First-principles data

| crystal | method | valence offset (film less substrate) [eV] | conduction offset (film less substrate) [eV] |
|---|---|---|---|
| R-3m KLuS2(0001) on R3m InSe(0001) | r2SCAN+rVV10 with HSE06 band edges | 1.33 | 3.49 |
| magnesium orthosilicate (100)/magnesium aluminate (111) heterointerface | r2SCAN+rVV10 with HSE06 band edges | -1.27 | -1.76 |